Compound & Symmetry & System & Functional & ΔM_tot of the cell on adding one O atom [Bohr magnetons] \\
\hline
C6HfNb5 & C2/m & O at an interstitial site (O_i) & r²SCAN & 0.00 \\
Ti4C3N & Pm-3m & interstitial O & r²SCAN & 0.00 \\
C5Ta2Zr3 & R-3m & O at an interstitial site (O_i) & r²SCAN & 0.00 \\
Sb3Si3Zr10 & P-62m & O at an interstitial site (O_i) & r²SCAN & 0.00 \\